DFT results

According to GGA-PBEsol, In2GaP3 (Imm2) has a formation energy from the elements of -0.26 eV atom⁻¹. According to GGA-PBE, ZnPb3Se4 (R-3m) has a formation energy from the elements of -0.49 eV atom⁻¹. According to GGA-PBE, AlGa2P2As (P3m1) has a formation energy from the elements of -0.45 eV atom⁻¹. At the MACE-MPA-0 (machine-learned potential) level, In2BP2As (I-4m2) shows a formation energy from the elements of 0.06 eV atom⁻¹. At the rSCAN level, ScLaO3 (C2/m) (remark: doubtful: it includes the strain energy of another functional's geometry) shows a formation energy from the elements of -3.79 eV atom⁻¹. At the MACE-MPA-0 (machine-learned potential) level, SnMgS3 (P1) shows a formation energy from the elements of -0.67 eV atom⁻¹. At the revTPSS level, BiNbSrKO6 (F-43m) (remark: doubtful: it includes the strain energy of another functional's geometry) shows a formation energy from the elements of -2.12 eV atom⁻¹. At the PBE+U level, VMgNaF6 (P-31c) shows a formation energy from the elements of -3.37 eV atom⁻¹. At the MACE-MPA-0 (machine-learned potential) level, V3HfN4 (Cmmm) shows a formation energy from the elements of -1.19 eV atom⁻¹. According to r²SCAN, CsCl-type AuLi (remark: doubtful: it includes the strain energy of another functional's geometry) has a formation energy from the elements of -0.53 eV atom⁻¹. At the GGA-PBE level, Zn3Cd3C2Se2 (Cmm2) shows a formation energy from the elements of 0.34 eV atom⁻¹. According to PET-MAD-S 1.6+D3(BJ) (machine-learned potential), Ga4TeSeS2 (P3m1) has a formation energy from the elements of -0.65 eV atom⁻¹. According to DFT-LDA, an atomically thin sheet of BiSbSe3 has a formation energy from the elements of -0.25 eV atom⁻¹. At the GGA-PBEsol level, ZnBeSe2 (P3m1) shows a formation energy from the elements of -0.69 eV atom⁻¹. According to r²SCAN, CuSrOS (Pm) (remark: doubtful: it includes the strain energy of another functional's geometry) has a formation energy from the elements of -1.46 eV atom⁻¹. According to PET-OMat-S (machine-learned potential), TiCrN2 (P3m1) has a formation energy from the elements of -0.95 eV atom⁻¹. At the SevenNet-l3i5 (machine-learned potential) level, GeHf2N4 (P21/m) shows a formation energy from the elements of -1.03 eV atom⁻¹. At the GGA-PBE level, HgPbSeTe (P3m1) shows a formation energy from the elements of -0.25 eV atom⁻¹. According to PBE+U, Co3LaCaO7 (P21) has a formation energy from the elements of -2.17 eV atom⁻¹. At the revTPSS level, Sn2Ag2Ni3Pd (Pm) (remark: doubtful: it includes the strain energy of another functional's geometry) shows a formation energy from the elements of -0.12 eV atom⁻¹. At the MACE-MPA-0 (machine-learned potential) level, Zr2HfSiS8 (P-4m2) shows a formation energy from the elements of -0.98 eV atom⁻¹. At the optB88-vdW level, Sn3Cd3Cu2O8 (P4mm) (remark: doubtful: it includes the strain energy of another functional's geometry) shows a formation energy from the elements of -0.97 eV atom⁻¹. At the GGA-PBE level, PtAu2Ag (F-43m) (remark: doubtful: it includes the strain energy of another functional's geometry) shows a formation energy from the elements of 0.09 eV atom⁻¹. At the DFT-LDA level, Rb2Zn3N2Te (P6/mmm) shows a formation energy from the elements of -0.26 eV atom⁻¹.